1. dried amorphous SiO2, with strained, exposed Si and 1.4 free OH per nm², reaction O-H* + InMe3 → O-InMe2* + CH4 (first ligand exchange), 1.45 nm² cell: rev-vdW-DF2//r²SCAN+rVV10 (remark: not checked against measurements; may bind too strongly, as part of the slab is held; one patch of a glass that a learned potential made) adsorption energy before reaction (negative if bound) -0.75 eV